Computed values

Calculations on an O atom (bonded to 2 In and 1 Ga at 1.84 to 2.30 Å) in low-density a-InGaZnO4 (ρ = 4.75 g/cm³) (non-defective cell, melt-quench realization 1) with LAK on r2SCAN geometries (remark: such values missed their lab check; a learned potential made the glass; the sign means little, as η is near 1) yield an electric quadrupole coupling constant C_Q of the O-17 nucleus of -3.94 MHz.
Calculations on an O atom (bonded to 1 In, 1 Ga and 1 Zn; 2.66 Å from the defect) at an O vacancy holding one H (charge -1; as H on metal; the missing O was bonded to 2 In and 2 Zn; nearest metals In at 1.7 Å, Zn at 1.9 Å, Zn at 2.0 Å, Zn at 2.6 Å and Zn at 3.3 Å) in In-Ga-Zn oxide (amorphous, 1:1:2 metal atomic ratio) with DFT-r2SCAN (remark: such values missed their lab check; a learned potential made the glass; it may ionize in a larger cell; metals trap two of the electrons, and in HSE06 such forms are almost never as stable as charge +1; includes a lasting rearrangement of the glass) yield an electric quadrupole coupling constant C_Q of the O-17 nucleus of 4.82 MHz and an electric-field-gradient (EFG) asymmetry η of 0.18.
Calculations on an O atom (bonded to 1 In and 2 Ga; 3.79 Å from the defect) at an O vacancy holding one H (charge -1; as H on metal; the missing O was bonded to 2 In and 1 Zn; nearest metals In at 1.7 Å, In at 2.1 Å, Zn at 2.1 Å, In at 3.4 Å and In at 3.5 Å) in amorphous In-Ga-Zn oxide (In:Ga:Zn = 4:2:3) with LAK on r2SCAN geometries (remark: such values missed their lab check; a learned potential made the glass; metals trap two of the electrons, and in HSE06 such forms are almost never as stable as charge +1) yield an electric quadrupole coupling constant C_Q of the O-17 nucleus of 3.61 MHz.
With LAK on r2SCAN geometries, we obtain for an O atom (bonded to 2 Ga and 1 Zn; 2.95 Å from the defect) at an O vacancy (charge +2; the missing O was bonded to 2 In and 1 Zn; nearest metals In at 2.3 Å, In at 2.4 Å, Zn at 2.8 Å, In at 2.8 Å and In at 3.1 Å) in In-Ga-Zn oxide (amorphous, 2:1:2 metal atomic ratio) (remark: such values missed their lab check; a learned potential made the glass) an electric quadrupole coupling constant C_Q of the O-17 nucleus of 3.07 MHz.
Calculations on an O atom (bonded to 3 Ga and 1 Zn; to 2 Ga and 1 Zn without the defect; 3.16 Å from the defect) at an O vacancy holding one H (charge +1; as H on metal; the missing O was bonded to 1 In and 2 Ga; nearest metals Ga at 1.8 Å, In at 2.1 Å, Ga at 2.8 Å, Ga at 3.2 Å and Ga at 3.2 Å) in In-Ga-Zn oxide (amorphous, 1:3:2 metal atomic ratio) with LAK on r2SCAN geometries (remark: such values missed their lab check; a learned potential made the glass; the sign means little, as η is near 1) yield an electric quadrupole coupling constant C_Q of the O-17 nucleus of -3.65 MHz.
With HSE06 on r2SCAN geometries, we obtain for an O atom (bonded to 1 Ga and 2 Zn; 2.59 Å from the defect) at an O vacancy (charge 0; the missing O was bonded to 1 In, 1 Ga and 2 Zn; nearest metals In at 1.5 Å, Ga at 1.8 Å, Zn at 1.8 Å, Zn at 2.8 Å and Ga at 3.7 Å) in amorphous In-Ga-Zn oxide (In:Ga:Zn = 2:1:1) (remark: such values missed their lab check; a learned potential made the glass) an electric quadrupole coupling constant C_Q of the O-17 nucleus of 4.74 MHz.
Calculations on an O atom (bonded to 3 In and 1 Zn at 1.94 to 2.31 Å) in In-Ga-Zn oxide (amorphous, 5:1:3 metal atomic ratio) (non-defective cell, melt-quench realization 1) with LAK on r2SCAN geometries (remark: such values missed their lab check; a learned potential made the glass) yield an electric quadrupole coupling constant C_Q of the O-17 nucleus of 2.60 MHz.
With HSE06 on r2SCAN geometries, we obtain for an O atom (bonded to 4 In at 2.08 to 2.42 Å) in amorphous In-Ga-O with In:Ga = 3:1 (non-defective cell, melt-quench realization 3) (remark: such values missed their lab check; a learned potential made the glass) an electric quadrupole coupling constant C_Q of the O-17 nucleus of -3.42 MHz.
With HSE06 on r2SCAN geometries, we obtain for an O atom (bonded to 1 Ga and 2 Zn at 1.85 to 1.97 Å) in amorphous Ga-Zn-O with Ga:Zn = 1:5 (non-defective cell, melt-quench realization 2) (remark: such values missed their lab check; a learned potential made the glass) an electric quadrupole coupling constant C_Q of the O-17 nucleus of 6.21 MHz.
Calculations on an O atom (bonded to 2 In and 1 Zn; 3.92 Å from the defect) at an O vacancy (charge +2; the missing O was bonded to 1 In and 3 Zn; nearest metals Zn at 1.7 Å, In at 2.0 Å, Zn at 2.6 Å, Zn at 3.1 Å and Zn at 3.2 Å) in amorphous In-Zn oxide (In:Zn = 1:3) with LAK on r2SCAN geometries (remark: such values missed their lab check; a learned potential made the glass) yield an electric quadrupole coupling constant C_Q of the O-17 nucleus of 3.54 MHz.
Calculations on an O atom (bonded to 3 In and 1 Ga; 2.86 Å from the defect) at an O vacancy (charge 0; the missing O was bonded to 1 In and 2 Ga; nearest metals Ga at 1.4 Å, Ga at 1.6 Å, In at 2.6 Å, In at 3.8 Å and In at 3.9 Å) in amorphous In-Ga-O with In:Ga = 1:1 with DFT-r2SCAN (remark: such values missed their lab check; a learned potential made the glass) yield an electric quadrupole coupling constant C_Q of the O-17 nucleus of -3.17 MHz and an electric-field-gradient (EFG) asymmetry η of 0.49.
With HSE06 on r2SCAN geometries, we obtain for an O atom (bonded to 4 In at 2.23 to 2.26 Å) in In2O3 in the amorphous phase (non-defective cell, melt-quench realization 4) (remark: such values missed their lab check; a learned potential made the glass) an electric quadrupole coupling constant C_Q of the O-17 nucleus of -2.11 MHz.
With DFT-r2SCAN, we obtain for an O atom (bonded to 1 Ga and 2 Zn; 2.65 Å from the defect) at interstitial H (charge -1; as H on metal; nearest metals Zn at 1.7 Å, Zn at 1.7 Å, Zn at 2.6 Å, Ga at 2.6 Å and Zn at 3.4 Å) in amorphous Ga-Zn-O with Ga:Zn = 1:2 (remark: such values missed their lab check; a learned potential made the glass; usually not the lowest form at this charge) an electric quadrupole coupling constant C_Q of the O-17 nucleus of 5.15 MHz and an electric-field-gradient (EFG) asymmetry η of 0.26.
With HSE06 on r2SCAN geometries, we obtain for an O atom (bonded to 3 In; 3.83 Å from the defect) at interstitial H (charge -1; as H on metal; nearest metals Zn at 1.7 Å, In at 2.1 Å, Ga at 2.2 Å, In at 3.2 Å and In at 3.7 Å) in In-Ga-Zn oxide (amorphous, 4:1:1 metal atomic ratio) (remark: such values missed their lab check; a learned potential made the glass; usually not the lowest form at this charge; includes a lasting rearrangement of the glass) an electric quadrupole coupling constant C_Q of the O-17 nucleus of 5.84 MHz.